| Formula | Space group | Theory | c-axis CTE at 300 K (r2SCAN) [ppm/°C] |
|---|---|---|---|
| GeSi2 | R-3m | r2SCAN, quasi-harmonic to first order | 4.1 |
| Mg2B2O5 | P-1 | r2SCAN, quasi-harmonic to first order | 8.6 |
| BeZn<sub>3</sub>Si<sub>2</sub>O<sub>8</sub> | #146 | r2SCAN, quasi-harmonic to first order | 3.5 |
| vaterite-type TbBO<sub>3</sub> | #15 | r2SCAN, quasi-harmonic to first order | 3.7 |
| SrCaZr2O6 | Pmc21 | r2SCAN, quasi-harmonic to first order | 1.7 |
| SmOF | R-3m | r2SCAN, quasi-harmonic to first order | 14.1 |
| TbB<sub>3</sub>O<sub>6</sub> | #72 | r2SCAN, quasi-harmonic to first order | 2.3 |
| ErGaO3 | P63cm | r2SCAN, quasi-harmonic to first order | -0.1 |